Calculated properties

| Crystal | Symmetry | Functional | Result |
|---|---|---|---|
| Ni$_{4}$Pd$_{5}$Pt$_{2}$ | C2/m, no. 12 | DFT (r2SCAN) | site-projected magnetic moment of Pt 0.38 μB |
| AlF3 | Pm-3m | r2SCAN shifted to the HSE06 gap | optical absorption edge at 10 μm⁻¹ (direct transitions only) 11.26 eV; α$_{dir}$(589 nm) 0.00 per μm; ideal solar cell efficiency η (thickness L = 0.5 μm, direct absorption) 0.0 % |
| Cs$_{2}$Tl$_{2}$PtO$_{6}$ | C2/m, no. 12 | DFT (r2SCAN) | bulk elastic modulus 72 GPa |
| KSr2TcO5 | Immm | DFT (r2SCAN) | net magnetic moment μ 0.00 μ_B/atom |
| Ni$_{6}$Pd$_{2}$N | Fm$\bar{3}$m, no. 225 | r2SCAN+SOC | orbital moment μ$_{L}$ of Ni for spins parallel to the a axis 0.044 μB; orbital moment μ$_{L}$ of Pd for spins parallel to the a axis 0.024 μB; orbital moment μ$_{L}$ of N for spins parallel to the a axis 0.004 μB |
| BaPd2Zn5 | Immm | DFT (r2SCAN) | L* 90; a* 0.00; b* value 8; chroma (C*$_{ab}$) 8 |
| La$_{2}$Sc$_{3}$In$_{4}$ | P2$_{1}$/c, no. 14 | DFT (r2SCAN) | maximum ρλ over the transport axes 83.9 ×10⁻¹⁶ Ω m² |
| SrSc(BO$_{3}$)$_{2}$ | R$\bar{3}$, no. 148 | DFT (r2SCAN) | first-neighbor distance r(B–O) 1.37 Å; first-neighbor distance r(Sc–O) 2.10 Å; first-neighbor distance r(Sr–O) 2.56 Å |